Calculated properties

formula	space group	case	functional	remark	result	observed
GaBAsSb	Pmm2, no. 25	at 1.5 gigapascals	TPSS	-	calculated energy gap 0.0 eV	-
AlGa3P2Sb2	Pm	-	PBEsol	-	modulus of rigidity (Hill average) 37.68 GPa; Young's modulus E in the Hill approximation 94.91 GPa; ω_max(Γ) of the simulation cell 424.3 cm^-1; E_mix (ref. Al2PSb and Ga2PSb, both Pmc21) 4.234 meV atom⁻¹; isotropic Poisson ratio (VRH) 0.259; Vickers hardness predicted by an empirical model 5.690 GPa	-
K2SrSnTe4	I-42m, no. 121	-	HSE12s	-	average volume per atom 37 Å³ per atom	-
titanium	P6/mmm, no. 191	-	AM05	without LO-TO splitting	highest optical phonon frequency at Γ 226 cm^-1	-
Zr5Ru	Cmmm, no. 65	with the lattice vectors of Nb5Ru	LDA	-	calculated energy gap 0.0 eV	-
TiGeO4	C2/m	-	WC	doubtful: it includes the strain energy of another functional's geometry	formation energy per atom -2.4 eV/atom	-
ordered LiCl0.75Br0.25	Pm-3m, no. 221	(001)-plane biaxial strain: +2.4%, cell clamped out of plane	WC	-	calculated E_g^dir 5.622 eV	-
Na6OTe2	P-3m1	-	PBEsol	-	formation energy per atom -1.0 eV/atom	-
SrYAgSe3	Cmcm, no. 63	-	HSE12+SOC	-	average volume per atom 26 Å³ per atom	-
La4Sc	R-3m	at 2 GPa	HSE03	-	calculated energy gap 0.0 eV	-
PtCu5	P2/m, no. 10	-	TM	-	density of states N(E) averaged over approximately E_F ± 0.4 eV 0.327 states/eV per atom	-
YScCd	I4mm, no. 107	-	HSE06	-	Debye temperature Θ_D from the average sound velocity 294.3 K	-
YIn2AlN4	I-4, no. 82	-	HSE06	-	calculated E_g^dir 2.634 eV	-
ordered HgSe0.5Te0.5	I-42d, no. 122	-	Stillinger-Weber (force field)	-	lowest Γ-point phonon frequency excluding acoustic modes (imaginary reported as negative) 55.88 cm^-1	-
Rb2LaAgI6	P-3m1, no. 164	-	r2SCAN	-	direction-averaged hole mass m_h (harmonic mean) 1.230 m_e	-
Al7NAs6	R3m, no. 160	-	r2SCAN	-	ρ 3.687 g/cc; mean nearest-neighbour distance 2.332 Å; a-axis length 3.902 Å; lattice parameter c 66.86 Å; first-shell ⟨d⟩ at the Al site 2.388 Å	-
Mg6Cu2AuBi3	Immm, no. 71	-	r2SCAN	-	average volume per atom 22 Å³ per atom	-
ScAg5Si	P4/mmm, no. 123	-	r2SCAN	-	calculated energy gap 0.0 eV	-
V2Al	Cmcm, no. 63	at 6 gigapascals	r2SCAN+D3(BJ)-ATM	-	average volume per atom 13 Å³ per atom	-
Sc2ZrPdPt2	C2/c, no. 15	-	r2SCAN+SOC	-	density of states N(E) averaged over approximately E_F ± 0.4 eV 0.468 states/eV per atom	-
ordered Sn0.1Si0.3Ge0.6	Cm, no. 8	-	HSE06	without LO-TO splitting	highest optical phonon frequency at Γ 406 cm^-1	-
ZnC4H4Se3S	P1	-	DD-PBE0	-	calculated energy gap 3.5 eV	-
SnTe2	R-3m	-	LDA	without LO-TO splitting	highest optical phonon frequency at Γ 166 cm^-1	-
In2Al2As3Bi	Pmm2	-	r2SCAN	-	formation energy per atom -0.3 eV/atom	-
AlPGeS	P3m1	-	LDA	-	formation energy per atom -0.5 eV/atom	-
Ca2Au	Cmce	-	HISS	-	calculated energy gap 0.0 eV	-
Bi3SbIn4O12	Pm, no. 6	-	HSE06	doubtful	direction-averaged hole mass m_h (harmonic mean) 2.974 m_e	-
ScNi4Ag	F-43m	-	PBEsol	doubtful	formation energy per atom -0.3 eV/atom	-
arsenopyrite (iron arsenic sulfide)	-	at 4.5 gigapascals	TPSSh	-	calculated E_g^dir 1.556 eV	FeAsS (P21/c) at ambient pressure: band gap 0.78 eV
ZrTa5	P2/m, no. 10	-	r2SCAN	-	calculated energy gap 0.0 eV	-
MgSc2Pd3	P4/mmm	+1.2% uniaxial strain along [110]	r2SCAN	-	lowest Γ-point phonon frequency excluding acoustic modes (imaginary reported as negative) 79.00 cm^-1	-
MnHfF6	R-3	-	r2SCAN	without LO-TO splitting	highest optical phonon frequency at Γ 652 cm^-1	-